Computed values

Within PBEsol+D3(BJ), hexagonal LiICl<sub>2</sub> [P6<sub>3</sub>/mmc] is found to have an average electron effective mass of 0.48 m0.
Within DFT (r2SCAN), orthorhombic RbCa<sub>2</sub>Cl<sub>5</sub> [Immm] is found to have a lattice constant a of 4.230 Å, a unit cell dimension b of 7.005 Å, a unit cell dimension c of 14.67 Å, a density ρ of 2.619 g/cm3, an average distance from each atom to its closest neighbor of 2.858 Å and a minimum distance from Rb to its nearest neighbors of 3.502 Å.